{"formula": "amorphous In-Ga oxide (In:Ga = 1:1)", "case": "O atom (bonded to 1 In and 2 Ga; 2.60 Å from the defect) at an O vacancy (charge +2; the missing O was bonded to 1 In and 2 Ga; nearest metals Ga at 1.8 Å, Ga at 2.3 Å, In at 2.5 Å, In at 3.1 Å and In at 3.4 Å)", "xc": "LAK on r²SCAN geometries", "remark": "such values missed their lab check; a learned potential made the glass", "¹⁷O quadrupole coupling constant (C_Q) [MHz]": 4.96}
{"formula": "a-GaZnO (Ga:Zn = 1:1)", "case": "O atom (bonded to 1 Ga and 2 Zn; 3.70 Å from the defect) at an O vacancy holding one H (charge -1; as H on metal; the missing O was bonded to 2 Ga and 1 Zn; nearest metals Ga at 1.4 Å, Ga at 2.0 Å, Zn at 2.0 Å, Ga at 3.3 Å and Ga at 3.5 Å)", "xc": "LAK on r²SCAN geometries", "remark": "such values missed their lab check; a learned potential made the glass; metals trap two of the electrons; includes a lasting rearrangement of the glass", "¹⁷O quadrupole coupling constant (C_Q) [MHz]": 3.92}
{"formula": "a-InGaO (In:Ga = 2:1)", "case": "O atom (bonded to 2 In and 1 Ga; 3.14 Å from the defect) at interstitial H (charge +1; as a hydroxyl; nearest metals In at 2.5 Å, In at 2.6 Å, In at 2.8 Å, Ga at 2.8 Å and In at 3.1 Å)", "xc": "LAK on r²SCAN geometries", "remark": "such values missed their lab check; a learned potential made the glass", "¹⁷O quadrupole coupling constant (C_Q) [MHz]": 3.54}
{"formula": "a-InGaZnO (In:Ga:Zn = 2:1:2)", "case": "O atom (bonded to 2 In and 1 Zn at 1.92 to 2.07 Å), quenched sample no. 7, free of defects", "xc": "HSE06 on r²SCAN geometries", "remark": "such values missed their lab check; a learned potential made the glass", "¹⁷O quadrupole coupling constant (C_Q) [MHz]": 5.87}
{"formula": "a-InGaZnO (In:Ga:Zn = 5:1:3)", "case": "O atom (bonded to 3 In and 1 Zn; 3.38 Å from the defect) at an O vacancy (charge 0; the missing O was bonded to 2 In and 2 Zn; nearest metals Zn at 1.6 Å, Zn at 1.7 Å, In at 2.0 Å, In at 2.3 Å and Ga at 3.3 Å)", "xc": "HSE06 on r²SCAN geometries", "remark": "such values missed their lab check; a learned potential made the glass; the structure isn't a minimum in HSE06", "¹⁷O quadrupole coupling constant (C_Q) [MHz]": 2.09}
{"formula": "a-InZnO (In:Zn = 5:1)", "case": "O atom (bonded to 3 In and 1 Zn at 2.10 to 2.12 Å), quenched sample no. 4, free of defects", "xc": "HSE06 on r²SCAN geometries", "remark": "such values missed their lab check; a learned potential made the glass", "¹⁷O quadrupole coupling constant (C_Q) [MHz]": 3.18}
{"formula": "amorphous Ga-Zn oxide (Ga:Zn = 1:2)", "case": "O atom (bonded to 1 Ga and 3 Zn at 1.91 to 2.05 Å), defect-free, quenched sample 7", "xc": "DFT-r2SCAN", "remark": "such values missed their lab check; a learned potential made the glass", "¹⁷O quadrupole coupling constant (C_Q) [MHz]": -1.21, "electric field gradient asymmetry parameter": 0.78}
{"formula": "a-InZnO (In:Zn = 2:1)", "case": "O atom (bonded to 1 In and 3 Zn; 3.65 Å from the defect) at two interstitial H from a split H2 (charge 0; as one H on metal and a hydroxyl; the metals nearest to either H are Zn at 1.8 Å, In at 2.0 Å, Zn at 2.5 Å, In at 2.6 Å and In at 2.6 Å)", "xc": "LAK on r²SCAN geometries", "remark": "such values missed their lab check; a learned potential made the glass", "¹⁷O quadrupole coupling constant (C_Q) [MHz]": 2.04}
{"formula": "a-InGaZnO (In:Ga:Zn = 3:2:1)", "case": "O atom (bonded to 4 In at 2.14 to 2.44 Å), quenched sample no. 4, free of defects", "xc": "HSE06 on r²SCAN geometries", "remark": "such values missed their lab check; a learned potential made the glass", "¹⁷O quadrupole coupling constant (C_Q) [MHz]": 3.45}
{"formula": "a-InZnO (In:Zn = 1:2)", "case": "O atom (bonded to 3 In and 1 Zn; 2.36 Å from the defect) at an O vacancy with two H 4.3 Å away (charge 0; as two H on metals; the missing O was bonded to 4 In; the metals nearest to the vacant site are In at 2.2 Å, In at 2.7 Å, In at 2.7 Å, In at 2.9 Å and Zn at 3.0 Å)", "xc": "DFT-r2SCAN", "remark": "such values missed their lab check; a learned potential made the glass; includes a lasting rearrangement of the glass", "¹⁷O quadrupole coupling constant (C_Q) [MHz]": 2.42, "electric field gradient asymmetry parameter": 0.43}
{"formula": "a-InGaZnO (In:Ga:Zn = 1:4:1)", "case": "O atom (bonded to 2 In and 1 Ga; to 1 In, 2 Ga and 1 Zn without the defect; 1.82 Å from the defect) at an O vacancy holding one H (charge -1; as H on metal; the missing O was bonded to 1 In, 2 Ga and 1 Zn; nearest metals Ga at 1.7 Å, Zn at 2.1 Å, In at 2.3 Å, Ga at 2.6 Å and Ga at 3.4 Å)", "xc": "DFT-r2SCAN", "remark": "such values missed their lab check; a learned potential made the glass; metals trap two of the electrons, and in HSE06 such forms are almost never as stable as charge +1; includes a lasting rearrangement of the glass", "¹⁷O quadrupole coupling constant (C_Q) [MHz]": 3.68, "electric field gradient asymmetry parameter": 0.29}
{"formula": "amorphous In-Ga oxide (In:Ga = 1:2)", "case": "O atom (bonded to 3 Ga; 3.13 Å from the defect) at an O vacancy (charge 0; the missing O was bonded to 2 In and 2 Ga; nearest metals In at 1.8 Å, Ga at 2.1 Å, Ga at 2.1 Å, In at 2.6 Å and Ga at 3.3 Å)", "xc": "LAK on r²SCAN geometries", "remark": "such values missed their lab check; a learned potential made the glass", "¹⁷O quadrupole coupling constant (C_Q) [MHz]": 4.82}
{"formula": "a-InGaZnO (In:Ga:Zn = 2:3:1)", "case": "O atom (bonded to 1 In and 2 Ga; 2.75 Å from the defect) at an O vacancy (charge +2; the missing O was bonded to 2 In and 2 Ga; nearest metals Ga at 2.4 Å, In at 2.5 Å, Ga at 2.6 Å, In at 2.9 Å and In at 3.6 Å)", "xc": "HSE06 on r²SCAN geometries", "remark": "such values missed their lab check; a learned potential made the glass", "¹⁷O quadrupole coupling constant (C_Q) [MHz]": 4.24}
{"formula": "a-InZnO (In:Zn = 1:3)", "case": "O atom (bonded to 2 In and 2 Zn; to 3 In and 2 Zn without the defect; 3.26 Å from the defect) at an O vacancy (charge +2; the missing O was bonded to 1 In and 3 Zn; nearest metals Zn at 2.3 Å, In at 2.3 Å, Zn at 2.6 Å, Zn at 2.7 Å and Zn at 2.7 Å)", "xc": "LAK on r²SCAN geometries", "remark": "such values missed their lab check; a learned potential made the glass", "¹⁷O quadrupole coupling constant (C_Q) [MHz]": 0.90}
{"formula": "a-InZnO (In:Zn = 1:5)", "case": "O atom (bonded to 1 In and 3 Zn; 3.38 Å from the defect) at interstitial H (charge +1; as a hydroxyl; nearest metals Zn at 2.4 Å, Zn at 2.4 Å, Zn at 2.5 Å, In at 2.7 Å and Zn at 2.7 Å)", "xc": "LAK on r²SCAN geometries", "remark": "such values missed their lab check; a learned potential made the glass", "¹⁷O quadrupole coupling constant (C_Q) [MHz]": -2.56}
{"formula": "amorphous Ga-Zn oxide (Ga:Zn = 1:5)", "case": "O atom (bonded to 4 Zn; 3.08 Å from the defect) at an O vacancy (charge 0; the missing O was bonded to 4 Zn; nearest metals Zn at 1.5 Å, Zn at 1.7 Å, Zn at 2.4 Å, Zn at 2.9 Å and Zn at 3.0 Å)", "xc": "LAK on r²SCAN geometries", "remark": "such values missed their lab check; a learned potential made the glass; includes a lasting rearrangement of the glass", "¹⁷O quadrupole coupling constant (C_Q) [MHz]": -2.03}